DFT results

crystal & space group & theory & bare intraband plasma frequency ħω_p [eV] & minimum unscreened ħω_p over polarizations [eV] & ħω of the lowest plasmon [eV] & −ε′/ε″ (633 nm) & total solar absorptance of an opaque surface [%] & visible transmittance T$_{vis}$ at a film thickness of 10 nm [%] \\
\hline
Ca-Ru-Ga compound Ca$_2$Ru$_2$Ga$_3$ & C2/m & r2SCAN meta-GGA & 3.40 & 2.21 & 14.31 & 0.25 & 47 & 35 \\